An S atom (bonded to 2 Ni and 2 Al of the surface) of adsorbed atomic S on bare (110) face of NiAl (adsorption density 1.08 nm⁻²) was studied in RPBE ΔSCF on r2SCAN+rVV10 geometries (remark: its lab check passed, but had no case like this), where its S 2p3/2 core-level binding energy (CLBE, Fermi-level reference, aligned to one measured peak) equals 161.53 eV. Within r2SCAN, Ti2PbC [P6_3/mmc] (remark: not checked against measurements) is found to have a C-p fraction of the projected DOS at the Fermi energy of 2 %. Within LDA, anatase TiO2 with 1 Mg for Ti and 1 O vacancy in 8 formula units (lowest arrangement found, stress-free, space group Cm, the ideal anatase cell's axes a ≤ b) (remark: not checked against measurements; the anatase cell is probably only metastable; an anion lies between two sites, so this means little; the cell is polar, so this may be a frozen ferroelectric's response; includes local shifts around the defects) is found to have a P_ion (formal charges) of 5.0 μC cm⁻². The Al_Ir–Al_Ir defect pair in Ir [Fm-3m] (108-site cell, d_pair = 2.82 Å, site-to-site distance 2.72 Å, 4 host neighbors in common) was studied in PBEsol on rescaled r2SCAN geometries (remark: the same calculation in r2SCAN missed its lab check on indium's pairs in Cu and Ag), where its binding energy (positive for attraction) equals -0.140 eV. Within CCSD(T)//ωB97X-D3(BJ), the gas-phase dissociative electron attachment e⁻ + LaCl2Br → LaCl2⁻ + Br (remark: not checked against measurements) is found to have a reaction threshold energy from thermochemistry at 0 K of 3.19 eV. The complex formed by a Mg-on-Zn substitution and a F interstitial defect in InGaZnO4 [P2/m] (Ga and Zn ordered in rows, charge 0, spin 1/2, about C1 symmetry, nucleus: O with 1 Ga at 1.88 Å and 2 Zn at 1.97 to 2.02 Å, 2.27 Å from the atom with the most spin) was studied in PBEsol on HSE06 geometries (remark: a lower, rearranged state exists), where its isotropic hyperfine parameter a for ¹⁷O equals -54.2 MHz, its uniaxial hyperfine constant b of the oxygen-17 nucleus (A∥ = a + 2b) equals -51.1 MHz, its oxygen-17 quadrupole coupling constant (QCC) equals -4.07 MHz and its spin density integrated over the atom's Voronoi cell equals 0.322 electrons. the reaction Al(acac)* → Al* + acac* on Al/Sc-terminated Al3Sc(111) (acac: acetylacetonate) was studied in harmonic transition-state theory on RPBE//rev-vdW-DF2 (remark: DFT didn't follow the whole path), where its log10 of the forward rate constant in s⁻¹ at 200 °C equals -6.0, its log10 of the forward rate constant in s⁻¹ at 300 °C equals -3.0, its log10 of the forward rate constant in s⁻¹ at 400 °C equals -0.8 and its lg(k_rev/s⁻¹) at 300 °C, site-normalised, unit coverages equals 0.7. Within r2SCAN, the 81 O atoms in amorphous In-Zn oxide (In:Zn = 1:3) (defect-free, quenched sample 2) (remark: not checked against measurements; a learned potential made the glass) is found to have an initial-state O 1s core-electron binding energy (CEBE) relative to the mean of all O atoms, averaged across the 3 with bonds to 2 In and 1 Zn of -0.47 eV, an initial-state O 1s core-electron binding energy (CEBE) relative to the mean of all O atoms, averaged across the 17 with bonds to 2 In and 2 Zn of 0.12 eV, an initial-state O 1s core-electron binding energy (CEBE) relative to the mean of all O atoms, averaged across the 5 with bonds to 3 In and 1 Zn of -0.07 eV, an initial-state O 1s core-electron binding energy (CEBE) relative to the mean of all O atoms, averaged across the 30 with bonds to 1 In and 3 Zn of 0.04 eV, an initial-state O 1s core-electron binding energy (CEBE) relative to the mean of all O atoms, averaged across the 7 with bonds to 1 In and 4 Zn of -0.11 eV and a site-averaged O 1s binding energy shift ΔEB neglecting final-state effects for the 15 atoms with a first coordination shell of 4 Zn, relative to the overall O average of -0.05 eV. the gas-phase dissociative electron attachment e⁻ + Ge(NMe2)3 → Ge(NMe2)2 + NMe2⁻ was studied in PBE0-D3(BJ)//ωB97X-D3(BJ) (remark: not checked against measurements), where its reaction threshold energy from thermochemistry at 0 K equals 0.66 eV. the ion-pair process e⁻ + Ru(C2H4)(CO)4 → [Ru(CO)4]⁻ + [C2H4]⁺ + e⁻ (gas phase) was studied in r2SCAN-D4//ωB97X-D3(BJ) (remark: not checked against measurements), where its reaction threshold energy from thermochemistry at 0 K equals 9.30 eV. Within LDA, perovskite SrSnO3 ((001) film at 0% biaxial strain, space group Pnma, pseudocubic axes a ≤ b, single domain at 0 K and fixed strain) (remark: not checked against measurements) is found to have an out-of-plane differential permittivity averaged over fields from −1 to +1 MV/cm of 15.6, an induced out-of-plane polarisation at a field of 1 MV/cm of 1.30 μC cm⁻² and a volumetric energy storage density (ESD) at 1 MV/cm applied across the film thickness of 0.65 J/cm³. Within LAK on r2SCAN geometries, an In atom (bonded to 5 O at 2.01 to 2.30 Å) in amorphous InGaZnO_x (In/Ga/Zn molar ratio 10/1/1) (pristine structure from quench run 3) (remark: such values missed their lab check, which had only other elements; a learned potential made the glass) is found to have a C_Q (e²qQ/h) of ¹¹⁵In of -338 MHz. Within ωB97M-V//ωB97X-D3(BJ), gaseous Cu(OH)(dmap) (name: (1-dimethylamino-2-propoxo)(hydroxo)copper) (remark: not checked against measurements; a ground state's spin is unsure; the ion is at best metastable) is found to have an adiabatic ionization energy of 8.26 eV. Within optB88-vdW//rev-vdW-DF2, CH3CH2NHCH3(ads) → CH3CHNHCH3(ads) + H(ads) on NiSi(111) with mixed Ni/Si termination (remark: the same calculation in rev-vdW-DF2 missed its lab check; a much lower path may exist; no saddle was found on the path) is found to have an Ea along the proposed path (from the adsorbed reactant) of 1.25 eV and a maximum energy along the proposed reaction path, relative to the gas-phase reactant of -0.35 eV. Within LAK on r2SCAN geometries, a Zn atom (neighbours O at 1.91, 1.93 and 2.03 Å; H at 1.60 Å; nearest metal Zn at 2.61 Å; 1.6 Å from the defect) at interstitial H (charge -1; as H on metal; nearest metals Zn at 1.6 Å, Zn at 1.6 Å, Zn at 2.6 Å, Zn at 2.8 Å and Zn at 3.5 Å) in amorphous gallium zinc oxide with an atomic Ga:Zn ratio of 1:2 (remark: such values missed their lab check; a learned potential made the glass; usually not the lowest form at this charge; includes a lasting rearrangement of the glass) is found to have a ⁶⁷Zn quadrupole coupling constant (C_Q) of 26.1 MHz and a quadrupolar asymmetry of 0.30. A Bi-on-Si substitution in sinoite (Si2N2O) (charge +1, atom: Si with 1 O at 1.62 Å and 3 N at 1.70 to 1.73 Å, 3.1 Å from the defect) was studied in PBEsol ΔSCF on r2SCAN geometries (remark: such values missed their lab check; the frozen core may make Si's shifts 10 to 20% too large), where its Si 2p binding energy shift with respect to the pristine bulk equals 0.68 eV.